HfSTe in P-3m1 by optB88-vdW (remark: doubtful) -> density of states within about 0.4 eV of the Fermi level 0.253 states/eV per atom
SrYSb in I4/mmm, tetragonal by PBEsol -> density of states within about 0.4 eV of the Fermi level 1.042 states/eV per atom, shear modulus (Hill average) 22.56 GPa, Young's modulus (Hill average) 56.69 GPa, elastic constant C11 61.71 GPa, elastic constant C12 18.34 GPa, elastic constant C13 28.60 GPa
La2Mn3RhP4 in P-4m2, tetragonal, copper substituting for manganese (site 3 of 3), 1 in every 9 substituted by PBEsol -> density of states within about 0.4 eV of the Fermi level 0.756 states/eV per atom, spin polarisation near the Fermi level -11.69 %, net spin moment of the cell 4.382 μB, largest spin moment on one atom 0.864 μB
AgCu3Zn4 in P4/mmm, tetragonal, neutral silver-on-copper antisite defect (site 2 of 3), cell size N_atoms = 32 by LDA -> density of states within about 0.4 eV of the Fermi level 0.242 states/eV per atom